DFT results

We ran PBEsol on B3 aluminium arsenide (+3% [110] uniaxial strain) and found that its volumetric mass density is 3.644 g/cm³, its ⟨d_NN⟩ is 2.461 Å, its min. As–1NN distance is 2.461 Å, its maximum distance from As to its first-shell neighbors is 2.482 Å and its average transverse strain is -0.789 %. As measured, unstrained AlAs (cubic, F-43m) has a density of 3.76 g/cm³ (300 K).